Sn₂PdAu [#164] was studied in PET-MAD-S 1.6 (machine-learned potential), where its formation energy equals -0.31 eV per atom. Within r2SCAN+D3(BJ), a 2D sheet of BiSbSTe₂ [#160] (1 layer thick) (remark: doubtful: it includes the strain energy of another functional's geometry) is found to have a formation energy of -0.22 eV per atom. Within PBE+D3(BJ), a sheet of PbSnI4 [P2/m] (1 layer) is found to have a formation energy of -0.81 eV per atom. AgInMgSr [#139] was studied in GGA-PBE (remark: doubtful: it includes the strain energy of another functional's geometry), where its formation energy equals -0.15 eV per atom.